Within r²SCAN, La2Rh2Al3 (C2/m, monoclinic) is found to have a permittivity at 633 nm (ε1) of -3.1 and a permittivity at 633 nm (ε2) of 17.
Sc2OsZn (P4/mmm) was studied in r²SCAN, where its permittivity at 633 nm (ε1) equals 7.0 and its permittivity at 633 nm (ε2) equals 21.